Computed values

r2SCAN+rVV10 gives C14H15BrO (P21) an elastic constant (C44) of 4.1 GPa, an elastic constant (C55) of 2.1 GPa, an elastic constant (C66) of 3.8 GPa, an elastic constant (C15) of 0.2 GPa, an elastic constant (C25) of 0.4 GPa and an elastic constant (C35) of -0.6 GPa.
DFT-r2SCAN predicts that ZnTiWO6 (P-31c, trigonal) has an elastic constant (C11) of 332 GPa, an elastic constant (C12) of 159 GPa, an elastic constant (C13) of 79.7 GPa, an elastic constant (C33) of 191 GPa, an elastic constant (C44) of 42.9 GPa and an elastic constant (C15) of -14.7 GPa.
r2SCAN+rVV10 predicts that C10H12CuN8S2 (P2_1/c, monoclinic) has an elastic constant (C11) of 39.1 GPa, an elastic constant (C12) of 19.9 GPa, an elastic constant (C13) of 11.1 GPa, an elastic constant (C22) of 25.7 GPa, an elastic constant (C23) of 10.7 GPa and an elastic constant (C33) of 16.6 GPa.
r2SCAN+rVV10 predicts that Cs4PbO4 (P2_1/c, monoclinic) has an elastic constant (C44) of 7.7 GPa, an elastic constant (C55) of 12.1 GPa, an elastic constant (C66) of 4.7 GPa, an elastic constant (C15) of -1.7 GPa, an elastic constant (C25) of -0.4 GPa and an elastic constant (C35) of -0.2 GPa.
DFT-r2SCAN gives Fe4Ni3Pt4 (Immm, orthorhombic) an elastic constant (C11) of 333 GPa, an elastic constant (C12) of 178 GPa, an elastic constant (C13) of 125 GPa, an elastic constant (C22) of 257 GPa, an elastic constant (C23) of 198 GPa and an elastic constant (C33) of 313 GPa.
r2SCAN+rVV10 predicts that C12H9FN2O (Cc, monoclinic) has an elastic constant (C11) of 19.6 GPa, an elastic constant (C12) of 11.9 GPa, an elastic constant (C13) of 12.6 GPa, an elastic constant (C22) of 30.4 GPa, an elastic constant (C23) of 11.5 GPa and an elastic constant (C33) of 13.3 GPa.
DFT-r2SCAN predicts that V5Cr4Ga (P4/mmm) has an elastic constant (C11) of 238 GPa, an elastic constant (C12) of 48.2 GPa, an elastic constant (C13) of 77.3 GPa, an elastic constant (C33) of 238 GPa, an elastic constant (C44) of 38.2 GPa and an elastic constant (C66) of 70.8 GPa.
DFT-r2SCAN gives BaPd5Si3 (Cmcm) an elastic constant (C11) of 170 GPa, an elastic constant (C12) of 112 GPa, an elastic constant (C13) of 97.5 GPa, an elastic constant (C22) of 197 GPa, an elastic constant (C23) of 71.1 GPa and an elastic constant (C33) of 190 GPa.
DFT-r2SCAN predicts that BaAgGe (Imm2, orthorhombic) has an elastic constant (C44) of 24.8 GPa, an elastic constant (C55) of 33.8 GPa and an elastic constant (C66) of 20.6 GPa.
DFT-r2SCAN predicts that Sc2Co3Ga4 (Fmmm, orthorhombic) has an elastic constant (C44) of 70.8 GPa, an elastic constant (C55) of 11.2 GPa and an elastic constant (C66) of 63.1 GPa.
DFT-r2SCAN predicts that FePd3 (Imm2, orthorhombic) has an elastic constant (C44) of 22.7 GPa, an elastic constant (C55) of 64.1 GPa and an elastic constant (C66) of 61.7 GPa.
DFT-r2SCAN predicts that La6PdCu (I4/mmm, tetragonal) has an elastic constant (C11) of 57.3 GPa, an elastic constant (C12) of 31.2 GPa, an elastic constant (C13) of 27.3 GPa, an elastic constant (C33) of 51.6 GPa, an elastic constant (C44) of 18.9 GPa and an elastic constant (C66) of 24.2 GPa.
DFT-r2SCAN gives Fe6Pd5Pt (Immm, orthorhombic) an elastic constant (C44) of 96.6 GPa, an elastic constant (C55) of 120 GPa and an elastic constant (C66) of 94.6 GPa.
r2SCAN+rVV10 predicts that C3H10Br3HgN (P21/c) has an elastic constant (C11) of 14.6 GPa, an elastic constant (C12) of 10.7 GPa, an elastic constant (C13) of 8.1 GPa, an elastic constant (C22) of 17.3 GPa, an elastic constant (C23) of 8.0 GPa and an elastic constant (C33) of 18.8 GPa.
DFT-r2SCAN gives Ca2NiRh4B4 (Fmmm, orthorhombic) an elastic constant (C11) of 360 GPa, an elastic constant (C12) of 75.6 GPa, an elastic constant (C13) of 86.9 GPa, an elastic constant (C22) of 218 GPa, an elastic constant (C23) of 112 GPa and an elastic constant (C33) of 388 GPa.
DFT-r2SCAN gives RbNaTiO3 (C2/c, monoclinic) an elastic constant (C11) of 144 GPa, an elastic constant (C12) of 31.6 GPa, an elastic constant (C13) of 20.7 GPa, an elastic constant (C22) of 95.2 GPa, an elastic constant (C23) of 40.3 GPa and an elastic constant (C33) of 223 GPa.
DFT-r2SCAN gives La2Y3Ag3 (Immm) an elastic constant (C44) of 16.0 GPa, an elastic constant (C55) of 14.8 GPa and an elastic constant (C66) of 25.7 GPa.
DFT-r2SCAN gives YMo6Se4S4 (P1) an elastic constant (C44) of 14.5 GPa, an elastic constant (C55) of 31.2 GPa, an elastic constant (C66) of 33.7 GPa, an elastic constant (C14) of 22.8 GPa, an elastic constant (C15) of -21.0 GPa and an elastic constant (C16) of -10.6 GPa.
DFT-r2SCAN predicts that La2Al17 (R-3m, rhombohedral) has an elastic constant (C11) of 124 GPa, an elastic constant (C12) of 59.9 GPa, an elastic constant (C13) of 55.5 GPa, an elastic constant (C33) of 139 GPa, an elastic constant (C44) of 26.5 GPa and an elastic constant (C14) of 0.9 GPa.
r2SCAN+rVV10 gives La4BiAs2Te (P2/m, monoclinic) an elastic constant (C46) of 20.5 GPa.
r2SCAN+U+rVV10 gives C14H28CoN2O12 (P-1) an elastic constant (C45) of 0.3 GPa, an elastic constant (C46) of 0.0 GPa and an elastic constant (C56) of 0.2 GPa.
DFT-r2SCAN predicts that Ba2Al3Ge (Pmm2, orthorhombic) has an elastic constant (C44) of 29.2 GPa, an elastic constant (C55) of 40.7 GPa and an elastic constant (C66) of 29.7 GPa.
r2SCAN+U gives BaNiB2O5 (P1) an elastic constant (C45) of -8.1 GPa, an elastic constant (C46) of -5.0 GPa and an elastic constant (C56) of 8.3 GPa.
DFT-r2SCAN predicts that Mn5Ir (Cmmm, orthorhombic) has an elastic constant (C44) of 100 GPa, an elastic constant (C55) of 104 GPa and an elastic constant (C66) of 125 GPa.
DFT-r2SCAN gives MnRhZn4 (Immm, orthorhombic) an elastic constant (C44) of 60.3 GPa, an elastic constant (C55) of 67.3 GPa and an elastic constant (C66) of 64.4 GPa.
DFT-r2SCAN predicts that Ti5InGa3 (P6_3/mcm, hexagonal) has an elastic constant (C11) of 196 GPa, an elastic constant (C12) of 115 GPa, an elastic constant (C13) of 51.1 GPa, an elastic constant (C33) of 245 GPa and an elastic constant (C44) of 59.7 GPa.
DFT-r2SCAN gives LaAu2AlGe (P4/nmm) an elastic constant (C11) of 174 GPa, an elastic constant (C12) of 52.3 GPa, an elastic constant (C13) of 84.7 GPa, an elastic constant (C33) of 148 GPa, an elastic constant (C44) of 53.8 GPa and an elastic constant (C66) of 38.0 GPa.
DFT-r2SCAN predicts that CuBS2 (P2_1, monoclinic) has an elastic constant (C46) of -7.0 GPa.
DFT-r2SCAN predicts that Nd4Cu2O7 (C2/m, monoclinic) has an elastic constant (C44) of 72.6 GPa, an elastic constant (C55) of 45.2 GPa, an elastic constant (C66) of 37.9 GPa, an elastic constant (C15) of 9.2 GPa, an elastic constant (C25) of -18.5 GPa and an elastic constant (C35) of -30.0 GPa.
DFT-r2SCAN gives cubic ZrV2O7 (Pa-3, cubic) an elastic constant (C11) of 134 GPa, an elastic constant (C12) of 47.9 GPa and an elastic constant (C44) of 26.2 GPa.
DFT-r2SCAN gives Sr3Au2Al4 (C2/m) an elastic constant (C46) of -7.4 GPa.
DFT-r2SCAN predicts that Na2In2SiS6 (Cc, monoclinic) has an elastic constant (C46) of 0.4 GPa.